DFT results

formula, case, theory, remark, oxygen-17 quadrupolar coupling C_Q [MHz]
InGaZnO4 in a low-density amorphous state at 5.53 g/cm³, "O atom (bonded to 1 In, 1 Ga and 1 Zn; 2.74 Å from the defect) at an O vacancy holding one H (charge -1; as H on metal; the missing O was bonded to 2 In and 1 Ga; nearest metals Ga at 2.0 Å, In at 2.6 Å, In at 2.9 Å, Ga at 2.9 Å and Zn at 3.3 Å)", LAK on r2SCAN geometries, "such values missed their lab check; a learned potential made the glass; metals trap two of the electrons, and in HSE06 such forms are almost never as stable as charge +1", -3.19